Ta<sub>3</sub>HfP<sub>4</sub> in Pm-3m by r²SCAN-L => volume 16.6 A^3/atom
SrSiNb<sub>2</sub>O<sub>8</sub> in C2/m by r2SCAN meta-GGA => volume 14.3 A^3/atom
ordered Hf<sub>0.5</sub>Ti<sub>0.5</sub>S<sub>3</sub> in Pm by LDA+U => volume 18.5 A^3/atom
Bi<sub>2</sub>OS<sub>2</sub> in Ibam by DFT-LDA => volume 21.0 A^3/atom